DFT results

At the DFT (r2SCAN) level, tetragonal Er2Mn3Si5 (P4/mnc, no. 128) shows a volume-normalized absorption cross section of a small nanosphere in water (400–700 nm) of 12 μm²/μm³ and a volume-normalized absorption cross section of a small nanosphere in water (700–1350 nm) of 4.8 μm²/μm³.

According to DFT (r2SCAN), Mn3Sn (Fm-3m) has a volume-normalized absorption cross section of a small nanosphere in water (400–700 nm) of 15 μm²/μm³ and a volume-normalized absorption cross section of a small nanosphere in water (700–1350 nm) of 5.5 μm²/μm³.

At the r²SCAN+rVV10 level, SrCa2ScSe4 (P2/m) shows a volume-normalized absorption cross section of a small nanosphere in water (400–700 nm) of 2.3 μm²/μm³ and a volume-normalized absorption cross section of a small nanosphere in water (700–1350 nm) of 13 μm²/μm³.

According to DFT (r2SCAN), cubic CdNNi3 (Pm-3m, no. 221) has a volume-normalized absorption cross section of a small nanosphere in water (400–700 nm) of 16 μm²/μm³ and a volume-normalized absorption cross section of a small nanosphere in water (700–1350 nm) of 9.9 μm²/μm³.

According to DFT (r2SCAN), Y3GaC3 (Pmma) has a volume-normalized absorption cross section of a small nanosphere in water (400–700 nm) of 20 μm²/μm³ and a volume-normalized absorption cross section of a small nanosphere in water (700–1350 nm) of 9.5 μm²/μm³.

According to DFT (r2SCAN), monoclinic Ga5In2Mg4 (P2/m, no. 10) has a volume-normalized absorption cross section of a small nanosphere in water (400–700 nm) of 8.0 μm²/μm³ and a volume-normalized absorption cross section of a small nanosphere in water (700–1350 nm) of 1.1 μm²/μm³.

According to DFT (r2SCAN), tetragonal Co4Si6Y (I-42m, no. 121) has a volume-normalized absorption cross section of a small nanosphere in water (400–700 nm) of 7.7 μm²/μm³ and a volume-normalized absorption cross section of a small nanosphere in water (700–1350 nm) of 4.9 μm²/μm³.

According to DFT (r2SCAN), hexagonal AsGe2Ti6 (P-62m, no. 189) has a volume-normalized absorption cross section of a small nanosphere in water (400–700 nm) of 15 μm²/μm³ and a volume-normalized absorption cross section of a small nanosphere in water (700–1350 nm) of 3.9 μm²/μm³.

According to DFT (r2SCAN), MgMo4Rh5 (P4/mmm) has a volume-normalized absorption cross section of a small nanosphere in water (400–700 nm) of 8.2 μm²/μm³ and a volume-normalized absorption cross section of a small nanosphere in water (700–1350 nm) of 3.0 μm²/μm³.

According to DFT (r2SCAN), cubic La6Ni6P17 (I-43m, no. 217) has a volume-normalized absorption cross section of a small nanosphere in water (400–700 nm) of 9.7 μm²/μm³ and a volume-normalized absorption cross section of a small nanosphere in water (700–1350 nm) of 2.7 μm²/μm³.

According to DFT (r2SCAN), tetragonal Ag2HfZn3 (P4/mmm, no. 123) has a volume-normalized absorption cross section of a small nanosphere in water (400–700 nm) of 24 μm²/μm³ and a volume-normalized absorption cross section of a small nanosphere in water (700–1350 nm) of 2.9 μm²/μm³.

At the DFT (r2SCAN) level, tetragonal NiPtSc2 (P4/mmm, no. 123) shows a volume-normalized absorption cross section of a small nanosphere in water (400–700 nm) of 24 μm²/μm³ and a volume-normalized absorption cross section of a small nanosphere in water (700–1350 nm) of 8.2 μm²/μm³.